Computed values

PBEsol on r2SCAN geometries gives the recoil ejection of O from the surface of initially clean TiN(100) in which N is replaced by 2 O, 2.8 per square nanometre (kick along the outward normal to the O atom, which has 1 O-Ti bond to the surface and is outermost, 0.71 nm² cell at 0 K) (remark: not checked against measurements) an energy required to fully detach neutral O without re-optimisation of any atomic positions of 8.03 eV.

PBEsol on r2SCAN geometries gives the recoil ejection of O from the surface of bare a-HfO₂ (kick along the outward normal to the O atom, which has 3 O-Hf bonds to the surface and lies 1.21 Å below the highest atom, 1.19 nm² cell at 0 K) (remark: not checked against measurements; a learned potential made the glass) an energy required to fully detach neutral O without re-optimisation of any atomic positions of 9.94 eV.

r2SCAN+rVV10 on r2SCAN geometries gives the recoil ejection of SiCl from the surface of slab of Si(100)-(2×1) with the dimer atoms capped by one OH each along one side of the row and one H each along the other, and 0.8 OH per nm² subsequently exchanged for Cl (kick along the outward normal to the group SiCl as a whole, which has 3 Si-Si bonds to the surface and whose Si lies 2.10 Å below the highest atom, 1.18 nm² cell at 0 K) (remark: the same calculation in r2SCAN missed its lab check on differences between elements' cohesive energies) an energy cost of removing a neutral SiCl group with both fragment and surface held rigid of 6.62 eV.

PBEsol on r2SCAN geometries gives the recoil ejection of F from the surface of initially bare diamond(100), with symmetric dimers (2×1), then modified (added F: 2.0 per nm²) (kick along the outward normal to the F atom, which has 1 F-C bond to the surface and is outermost, 1.01 nm² cell at 0 K) (remark: the same calculation in r2SCAN missed its lab check on differences between elements' cohesive energies) an energy required to fully detach neutral F without re-optimisation of any atomic positions of 5.70 eV.

r2SCAN+rVV10 on r2SCAN geometries predicts that the recoil ejection of InF from the surface of a-InGaZnO₄ with each replaced O exchanged for 2 F, 0.9 per nm², starting from the bare surface (kick along the outward normal to the group InF as a whole with ligands that it shared with its neighbours, which has 3 In-O and 1 F-Ga bonds to the surface and whose In lies 1.10 Å below the highest atom, 1.16 nm² cell at 0 K) (remark: not checked against measurements; a learned potential made the glass) has an energy cost of removing a neutral InF group with both fragment and surface held rigid of 7.57 eV.

RPBE on r2SCAN geometries predicts that the recoil ejection of S from the surface of clean Cu(111) surface after addition of 9.1 S/nm² (kick along the outward normal to the S atom, which has 3 S-Cu bonds to the surface and is outermost, 0.66 nm² cell at 0 K) (remark: the same calculation in r2SCAN missed its lab check on differences between elements' cohesive energies) has an energy required to fully detach neutral S without re-optimisation of any atomic positions of 5.32 eV.

PBEsol on r2SCAN geometries gives the recoil ejection of Mo from the surface of clean Mo(100) surface after addition of 5.1 S/nm² (kick along the outward normal to the Mo atom, which has 9 Mo-Mo and 2 Mo-S bonds to the surface and lies 1.06 Å below the highest atom, 0.79 nm² cell at 0 K) (remark: the same calculation in r2SCAN missed its lab check on differences between elements' cohesive energies) an energy required to fully detach neutral Mo without re-optimisation of any atomic positions of 8.18 eV.

HSE06 on r2SCAN geometries gives the recoil ejection of H from the surface of amorphous Si2N2O with 1.7 NH2, 3.4 OH and 3.4 NH per nm² (kick along the outward normal to the H atom, which has 1 H-O bond to the surface and lies 1.06 Å below the highest atom, 1.18 nm² cell at 0 K) (remark: not checked against measurements; a learned potential made the glass) an energy required to fully detach neutral H without re-optimisation of any atomic positions of 5.46 eV.

DFT (r2SCAN) predicts that the recoil ejection of SiBr from the surface of β-Si3N4(0001) with 6.0 NH2 and 6.0 NH per nm², then modified (NH2 replaced by Br: 0.7 per nm²) (kick along the outward normal to the group SiBr as a whole, which has 3 Si-N bonds to the surface and whose Si lies 2.30 Å below the highest atom, 1.50 nm² cell at 0 K) (remark: not checked against measurements) has an energy cost of removing a neutral SiBr group with both fragment and surface held rigid of 12.69 eV.

PBEsol on r2SCAN geometries predicts that the recoil ejection of F from the surface of clean Al(111) surface after addition of 1.2 F/nm² (kick along the outward normal to the F atom, which has 1 F-Al bond to the surface and is outermost, 0.83 nm² cell at 0 K) (remark: the same calculation in r2SCAN missed its lab check on differences between elements' cohesive energies) has an energy required to fully detach neutral F without re-optimisation of any atomic positions of 5.53 eV.

r2SCAN+rVV10 on r2SCAN geometries gives the recoil ejection of Cl from the surface of amorphous SiO₂ bearing free OH, reconstructed and then loaded with 0.7 HCl per square nanometre (kick along the outward normal to the Cl atom, which has 1 Cl-Si bond to the surface and lies 0.33 Å below the highest atom, 1.45 nm² cell at 0 K) (remark: not checked against measurements; a learned potential made the glass) an energy required to fully detach neutral Cl without re-optimisation of any atomic positions of 5.12 eV.

RPBE on r2SCAN geometries predicts that the recoil ejection of SiHCl2 from the surface of H-passivated Si₀.₅Ge₀.₅(100)-2×1 (one H on every dimer atom) after an uptake of 4.9 HCl/nm² (kick along the outward normal to the group SiHCl2 as a whole, which has 1 Si-Ge bond to the surface and whose Si lies 2.42 Å below the highest atom, 1.22 nm² cell at 0 K) (remark: not checked against measurements) has an energy cost of removing a neutral SiHCl₂ group with both fragment and surface held rigid of 1.61 eV.

DFT (r2SCAN) gives the recoil ejection of O from the surface of bare anatase TiO2(101) (kick along the outward normal to the O atom, which has 2 O-Ti bonds to the surface and is outermost, 1.16 nm² cell at 0 K) (remark: not checked against measurements) an energy required to fully detach neutral O without re-optimisation of any atomic positions of 8.51 eV.

r2SCAN+rVV10 on r2SCAN geometries predicts that the recoil ejection of WF from the surface of initially bare W(110), then modified (added F: 1.2 per nm²) (kick along the outward normal to the group WF as a whole with ligands that it shared with its neighbours, which has 10 W-W and 1 F-W bonds to the surface and whose W lies 1.62 Å below the highest atom, 0.85 nm² cell at 0 K) (remark: the same calculation in r2SCAN missed its lab check on differences between elements' cohesive energies) has an energy cost of removing a neutral WF group with both fragment and surface held rigid of 10.70 eV.

DFT (r2SCAN) predicts that the recoil ejection of O from the surface of initially bare cubic TaN(100), then modified (added O: 2.6 per nm²) (kick along the outward normal to the O atom, which has 1 O-Ta bond to the surface and is outermost, 0.77 nm² cell at 0 K) (remark: not checked against measurements; r2SCAN probably overstates the slab's magnetism) has an energy required to fully detach neutral O without re-optimisation of any atomic positions of 8.63 eV.

r2SCAN+rVV10 on r2SCAN geometries gives the recoil ejection of MoF from the surface of single-layer MoS₂ in which S has been replaced by F at a density of 2.9 per square nanometre (kick along the outward normal to the group MoF as a whole with ligands that it shared with its neighbours, which has 5 Mo-S and 1 F-Mo bonds to the surface and whose Mo lies 1.53 Å below the highest atom, 1.40 nm² cell at 0 K) (remark: not checked against measurements) an energy cost of removing a neutral MoF group with both fragment and surface held rigid of 11.52 eV.